DFT results

When SrIrGe3 (I4mm, No. 107) is calculated with r²SCAN, the modulus of rigidity is 46 GPa and the Young's modulus (Y) is 119 GPa.